r²SCAN predicts that Bi3O11Rh3 [No. 201] has a bulk modulus of 153 GPa. r²SCAN+rVV10 gives Al5GdLu2O12 [No. 122] a bulk modulus of 195 GPa. r²SCAN+rVV10 predicts that Ga2Mn2S5 [No. 164] has a bulk modulus of 47 GPa. r²SCAN gives N16Zr15 [No. 2] a bulk modulus of 247 GPa.